First-principles data

1. quartz-type GeO2, migration of the platinum interstitial, path: the lowest for long-range travel along one line, charge +2: PBEsol (remark: not checked against measurements) barrier height for migration 1.08 eV
2. beta-Ga2O3 (C2/m), Pb on Ga's site, on the Ga site with 6 O neighbours at a mean 2.00 Å, net spin 1 μB at charge 0 and 0 μB at charge -1: r2SCAN (remark: one charge is never the lowest (negative U); such barriers missed their lab check, and real ones can be far lower) classical electron capture barrier at charge 0 from the configuration coordinate diagram 0.04 eV, electron capture barrier from Marcus theory (initial charge state 0) 0.04 eV
3. reaction Ru(cymene)(tmm)* → Ru(cyclo[C(CH(CH3)2)CHCHC(CH2)CHCH])(tmm)* + H* on Ru(0001) precovered with 5.0 O per nm², 1.59 nm² cell, cymene: p-cymene, tmm: trimethylenemethane: rev-vdW-DF2 C-H separation at the saddle point for the dissociating bond 1.44 Å, magnitude of the imaginary vibrational wavenumber at the saddle point, slab kept rigid 845 cm-1, transition-state net Bader charge of the adsorbate 0.04 e, ΔZPE‡ (forward) -0.20 eV
4. amorphous In-Zn-O (In:Zn = 1:2) containing one interstitial O2 molecule: HISS (remark: a learned potential made the glass; not checked against measurements, and a related check on crystals missed) site-to-site standard deviation of the effective correlation energy U at void-adjacent sites 0.68 eV
5. elementary step Rh(acac)3* → Rh(CH3C(O)CHC(CH2)O)(acac)2* + H* on Rh(211) with 11.2 B nm⁻² preadsorbed, 1.78 nm² cell, acac: acetylacetonate: rev-vdW-DF2 C-H separation at the saddle point for the dissociating bond 1.79 Å, magnitude of the imaginary vibrational wavenumber at the saddle point, slab kept rigid 289 cm-1, transition-state net Bader charge of the adsorbate -0.85 e, ΔZPE‡ (forward) -0.16 eV
6. an O vacancy near the interface of amorphous HfO2 on monolayer WSe2, 2.0 Å into the amorphous HfO2 from interface 1, at a site bonded to 3 Hf: r2SCAN+rVV10 (remark: one site in one model; one charge is only metastable; the defect moves or rebonds away from this site; includes a wider rearrangement of the stack; a lower structure may be missing; the same calculation in HSE06 missed its lab check) CTL (+2/+1) referenced to the VBM of single-layer WSe2 1.64 eV, CTL (+2/0) referenced to the VBM of single-layer WSe2 1.52 eV
7. ZnTe (F-43m), point defect H_i, N↑ − N↓ equivalent to 0 μB at q = +1 and 1 μB at q = 0: HISS + one-dimensional multiphonon theory with HSE06 coupling (remark: one charge is never the lowest (negative U); from an extrapolated curve; such values missed their lab check badly, and real capture can be far faster) direct NMP electron capture cross section, 300 K, charge state +1 1.1e-13 cm²
8. α-Al2O3, (Zr_Al–N_O) defect complex, most stable configuration of each charge state: r2SCAN (remark: its two charges lie on unlike sites or axes; not checked against measurements) trap level Et − Ev (0/−) 6.19 eV, pressure coefficient of the energy separation from the VBM up to the (0/-1) level 18 meV/GPa, pressure derivative of the (0/-1) level depth below the conduction-band minimum 32 meV/GPa
9. substitutional Cu at an Al site of the coincidence interface joining Al-terminated θ-phase CuAl2(001) to N-terminated WC-structured TaN(0001), replacing the most compressed Al, coverage one antisite atom per 1.08 nm², 3:15 matching of surface cells, rotation 15°, TaN strain 0.1% and -3.7%: r2SCAN (remark: not checked against measurements; an idealized interface, with no sites tried inside the TaN) ΔE_seg from a substitutional site in bulk CuAl2 (negative = attractive) 1.18 eV
10. the reaction Mo(acac)3* → Mo(acac)2* + acac* on Mo(110) precovered with 8.0 CO per nm², 1.75 nm² cell, acac: acetylacetonate: r2SCAN+rVV10//rev-vdW-DF2 (remark: the same calculation in rev-vdW-DF2 missed its lab check on clean surfaces' barriers; a lower path may have been missed) Ea from the adsorbed reactant 0.51 eV
11. reconstructed hydroxylated tetragonal SrTiO3(001) with SrO termination, μ2-OH bridging two Sr plus lattice OH, after substitution of 6.6 OH/nm² by F, 1.21 nm² supercell: r2SCAN+rVV10 vacuum level shift relative to the unmodified surface, referenced to the electrostatic potential deep in the slab 1.51 eV
12. aqueous Si–N bond breaking in Si(NH2)F2–N(SiH3)2 (model cluster for silicon nitride) by the HO2⁻ ion without breaking its O–O bond, 3 additional explicit H₂O, etchant at 1 mol L⁻¹, associative reaction path: ωB97M-V/SMD//B3LYP-D4 (remark: this method missed its lab check) G_rel of the reactant complex (RC) at 25 °C, with the infinitely separated reactants set to zero 24.0 kJ mol⁻¹, free energy of intermediate 1 (adduct) at 25 °C with respect to the separated reactants -33.0 kJ mol⁻¹, Gibbs free energy of TS2 (2 H transfers) relative to the separated reactants at 25 °C 0.4 kJ mol⁻¹, Gibbs free energy of the second intermediate (adduct) relative to the separated reactants at 25 °C -11.6 kJ mol⁻¹, ΔG(INT3, adduct) vs. separated reactants at 25 °C -1.0 kJ mol⁻¹, ΔG(INT4) vs. separated reactants (adduct, 25 °C) -61.3 kJ mol⁻¹
13. scandium and molybdenum co-doped ZrO2, antipolar orthorhombic phase (Pbca), at 12.5% and 6.25% of cation sites, respectively, σ = 0, single SQS configuration, Zr26Sc4Mo2O64: r2SCAN (remark: not checked against measurements) E − E_Pca2_1 2.2 meV per formula unit
14. GaAlAs2 (P-4m2) with Mg on 12.5% of the Al sites (1.4×10²¹ cm⁻³), ordered alloy, periodic array of neutral dopants, at the undoped r2SCAN lattice: r2SCAN (remark: not checked against measurements) spin-orbit correction to the Fermi level's depth below the valence band maximum of the undoped host with rigid bands at the same hole density 0.094 eV
15. amorphous phase of In-Ga-Zn-O with 3:2:1 cation stoichiometry, 19 non-hydroxyl O atoms (those within 4 Å of the defect) at an O vacancy holding two H (charge +2; as one H on metal and a hydroxyl; the missing O was bonded to 2 In and 1 Ga; nearest metals In at 2.0 Å, In at 2.1 Å, Ga at 2.8 Å, Ga at 3.0 Å and Ga at 3.4 Å): r2SCAN (remark: not checked against measurements; a learned potential made the glass; without the cell's charged background, about 0.2 eV higher per unit of positive charge) site-averaged initial-state O 1s CLBE shift relative to the same sites without the defect 0.04 eV
16. amorphous In-Zn-O with In:Zn = 1:1, O atom (bonded to 4 In at 2.13 to 2.34 Å), non-defective cell, melt-quench realization 6: r2SCAN (remark: such values missed their lab check; a learned potential made the glass) C_Q (e²qQ/h) of ¹⁷O -2.86 MHz, EFG asymmetry parameter η 0.18
17. amorphous In-Zn-O with In:Zn = 2:1, Zn atom (bonded to 4 O; 3.62 Å from the defect) at an O vacancy (charge +2; the missing O was bonded to 3 In; nearest metals In at 2.0 Å, In at 2.3 Å, Zn at 3.3 Å, In at 3.3 Å and In at 3.6 Å): LAK on r2SCAN geometries (remark: such values missed their lab check; a learned potential made the glass; the structure isn't a minimum in HSE06; includes a lasting rearrangement of the glass) ⁶⁷Zn quadrupolar coupling constant C_Q -5.9 MHz
18. H_i near the Al2O3/InAs(001) interface with In termination, 0.9 Å into the amorphous Al2O3 from interface 2, the lower cation-terminated (001) face of InAs against Al2O3, bonded to 1 O at charge +1, bonded to 1 Al at charge -1, Fermi level at the VBM of InAs, against H2 molecules: r2SCAN (remark: one site in one model; not converged with the cell's size; its depth differs with its charge; not checked against measurements) defect formation energy E_f for q = -1 1.44 eV
19. Si0.5Ge0.5(100) passivated with OH on the Si end and H on the Ge end of every dimer, switching sides from one dimer to the next in the row, O atom (bonded to 2 Si of the surface) of reacted N2O (split into N2 (with no bond to the surface) and O (on Si)), at a coverage of 0.82/nm²: r2SCAN+rVV10 (remark: one random arrangement of the alloy; other products may be lower) shortest O–Si bond length to the surface 1.63 Å, d_max(O–Si) to the surface 1.65 Å, vertical distance above the highest heavy atom of the adsorbate-free surface -1.5 Å
20. NiSi2 (Fm-3m), fluorite structure, (001)[110] shear, other stress components relaxed: RPBE (remark: past the first instability in r2SCAN) true shear stress at a shear strain of 31.5% 15.1 GPa, true shear stress at a shear strain of 35% 16.2 GPa, true shear stress at a shear strain of 35.9% 16.3 GPa
21. amorphous Ga-Zn-O with Ga:Zn = 2:1, Zn atom (with a share of the trapped electrons; neighbours O at 1.99, 2.06 and 2.12 Å; nearest metal Zn at 2.38 Å; 4.31 Å from the defect) at interstitial H (charge -1; as a hydroxyl; nearest metals Ga at 2.4 Å, Zn at 2.6 Å, Zn at 2.7 Å, Zn at 3.1 Å and Ga at 3.2 Å): r2SCAN (remark: not checked against measurements; a learned potential made the glass; metals trap two of the electrons; without the cell's charged background, about 0.2 eV higher per unit of positive charge; with the core hole its sign may differ) Zn 1s BE shift (initial state only) vs. mean Zn BE of the defect-free film 0.30 eV, initial-state zinc 1s core-electron binding energy minus that of the same atom without the defect 0.07 eV
22. clean AlN(10-10), O atom (bonded to C; one of 2 alike) of intact adsorbed Mo(CO)6, at a coverage of 1.08/nm²: PBEsol ΔSCF on r2SCAN+rVV10 geometries (remark: not checked against measurements; a bond of the surface opens) shift in O 1s binding energy from O bonded to C in gaseous hexacarbonylmolybdenum -2.60 eV
23. O vacancy near the interface of m-ZrO2(001) on a-SiO2, distance to interface 2 = 3.5 Å, in a-SiO2, Si coordination number 2: HSE06 (remark: one site in one model; a metastable level; a nearby site is lower; a lower state of another sort isn't counted; includes a wider rearrangement of the stack; this method missed its lab check) defect level (+2/+1) measured from the valence band edge of monoclinic ZrO2 3.11 eV, (+2/+1) defect level below EC of monoclinic ZrO2 2.09 eV, Et − Ev (+2/+1), a-SiO2 3.73 eV, separation between the amorphous SiO2 conduction-band edge and the +2/+1 trap level, EC − Et 3.74 eV
24. one V atom on suspended single-layer 1H-WSe2 with two adjacent Se2 double vacancies, each an empty column: RPBE on r2SCAN+rVV10 geometries (remark: the same calculation in r2SCAN+rVV10 missed its lab check) binding energy at the most stable site, relative to the free atom (positive = bound) 3.86 eV, transition-state energy for penetration relative to the free atom -2.72 eV, most favourable site energy, adatom on the perfect sheet taken as zero -2.70 eV, ΔETS for passing through the sheet (ref. adatom on pristine sheet) -1.57 eV
25. cleavage of the Ti–O bond by H3PO4 in water for the Ti(OH)2F-OTi(OH)3 cluster model of TiO2, extra explicit waters: 3, etchant: 1 M, path: new group binds to the metal first: ωB97M-V/SMD//B3LYP-D4 (remark: this method missed its lab check; the change with temperature is unreliable; the vibrations don't confirm a saddle; the metal has fewer neighbors than in many solids, so may react far more easily than its film; the metal may hold too few waters; ωB97M-V's barriers on metals are below measured ones; forms with a further bridge, which can be much lower, were left out) effective activation Gibbs energy at 80 °C (maximum rise above the lowest preceding minimum, reactants included) 51.3 kJ mol⁻¹, per-bond log10 TST rate (rate in s⁻¹) for 1 M etchant at T = 80 °C 5.3, effective activation Gibbs energy at 160 °C (maximum rise above the lowest preceding minimum, reactants included) 53.7 kJ mol⁻¹, per-bond log10 TST rate (rate in s⁻¹) for 1 M etchant at T = 160 °C 6.5
26. amorphous phase of In-Ga-Zn-O with 5:1:3 cation stoichiometry, O atom (neighbours Ga at 1.82 Å (which has 4 O), In at 2.11 Å (6 O), In at 2.30 Å (5 O); 3.31 Å from the defect) at an O vacancy holding one H (charge +1; as H on metal; the missing O was bonded to 4 In; nearest metals In at 2.0 Å, In at 2.0 Å, In at 2.3 Å, In at 3.6 Å and In at 3.6 Å): HSE06 on r2SCAN geometries (remark: such values missed their lab check; a learned potential made the glass) C_Q (e²qQ/h) of ¹⁷O 5.85 MHz, EFG asymmetry parameter η 0.62
27. BN (F-43m), (C_N–C_B) defect complex, charge +1, spin 1/2, about Cs symmetry, nucleus: B with 3 N at 1.53 to 1.54 Å and 1 C at 1.72 Å, 1.72 Å from the atom with the most spin: HSE06 ¹¹B quadrupolar coupling constant CQ 0.95 MHz, EFG asymmetry parameter η 0.26, Voronoi atomic spin population ρ 0.099 electrons, PAW-sphere s spin population of the atom 0.004 electrons, p contribution to the site's PAW-sphere spin magnetisation 0.072 electrons
28. N-vacancy defect near the interface between Si3N4 and GaN(1-100), interface 2, 1.6 Å into GaN, 4×Ga coordination: HSE06 (remark: one site in one model; this method missed its lab check) Et − Ev (0/-1), a-Si3N4 1.92 eV, separation between the amorphous Si3N4 conduction-band edge and the 0/-1 trap level, EC − Et 2.52 eV
29. rearranged bare C54-TiSi2(001) carrying 0.6 adsorbed O per nm², removal of one surface atom as SiO(g), 1.57 nm² supercell: RPBE//r2SCAN+rVV10 (remark: not checked against measurements; a rebuilt layer, which a real surface needn't reach; an upper bound) energy cost of removal at the easiest site found, with any ligands abstracted from the surface 3.09 eV
30. a shorted capacitor of wurtzite AlN (0001) between Ti-ended TiN(111) electrodes, 8 cation planes thick, rock-salt TiN strained to fit the film, abrupt single-domain model, with 1/3 N added for each outermost cation at its top interface, polarized toward the top interface, planes counted from the interface that the polarization points away from: r2SCAN+rVV10 (remark: not checked against measurements) PDOS of cation plane 7 at the Fermi level 0.0011 per eV per cation, PDOS of cation plane 8 at the Fermi level 0.011 per eV per cation
31. Al3Ti (I4/mmm), free-standing 1.02 nm diameter [100] nanowire, D022 structure, 20 atoms per repeat, as Al15Ti5: RPBE on rescaled r2SCAN geometries (remark: this method missed its lab check on elements' work functions) Φ 3.91 eV
32. clean TiN(100), surface N atom (bonded to 5 Ti, and to Co of the adsorbate; 0.1 Å below the adsorbate-free surface's top heavy atom) beside intact adsorbed CoCp(CO)2, at a coverage of 0.86/nm²: RPBE ΔSCF on r2SCAN+rVV10 geometries (remark: its lab check passed, but had no case like this; partly dissociated, with a bond stretched by over 18%) binding energy offset of the nitrogen 1s photoemission peak from the substrate's own peak 0.08 eV